Calculated properties

Compound  Space group  Functional  Remark  Energy relative to the composition-weighted average of InAlP2 and GaAlP2 in their P3m1 forms [meV per atom]
indium gallium aluminum phosphide In2GaAl3P6  P31m  WC  doubtful: it includes the strain energy of another functional's geometry  -4.370